DFT results

| Formula | Case | Theory | Remark | Smallest bonded Sn–N distance [Å] | Longest Sn-N bond distance [Å] | Length of the Sn-O bond to the substrate [Å] | Height relative to the topmost heavy atom of the surface before adsorption [Å] |
|---|---|---|---|---|---|---|---|
| dehydrated amorphous SiO2 with strained, exposed Si sites and 1.4 free OH/nm² | Sn atom (bonded to 4 N, and to O of the surface) of intact adsorbed Sn(NMe2)4, 0.69 nm⁻² coverage | r²SCAN+rVV10 | one small patch, and a learned potential made the glass; the surface is metastable, as it has a lower form | 2.01 | 2.34 | 2.05 | 1.3 |